According to HISS, the •Ge≡O3 defect near the GeO$_2$/Ge(001) interface (3.7 Å into the amorphous GeO2 from interface 2, total charge 0, reaction: Ge-H + NH3 → Ge-NH2 + H2) (remark: one path at one site in one model; the bonds that change differ from those named; not checked against measurements) has a ΔE$_{IS}$ relative to a lone neutral passivated DB and NH$_3$ gas of 0.35 eV and a transition state (TS) energy with the non-interacting neutral passivated defect and NH$_3$ gas molecule as the reference of 1.69 eV. According to RPBE, a threefold-coordinated As with a dangling bond (bonded to one Al, one Ga and one In) near the interface of Al$_2$O$_3$ on As-terminated (001) In$_{0.5}$Ga$_{0.5}$As (1.0 Å into the In0.5Ga0.5As from interface 2, the lower As-terminated (001) face of In0.5Ga0.5As against Al2O3, total charge 0, reaction: As-H + NH3 → As-NH2 + H2) (remark: one path at one site in one model; not checked against measurements) has a ΔE$_{IS}$ relative to a lone neutral passivated DB and NH$_3$ gas of 1.09 eV, a transition state (TS) energy with the non-interacting neutral passivated defect and NH$_3$ gas molecule as the reference of 3.15 eV and an energy of the final configuration relative to an isolated uncharged passivated centre and one NH$_3$ molecule in vacuum of 2.11 eV.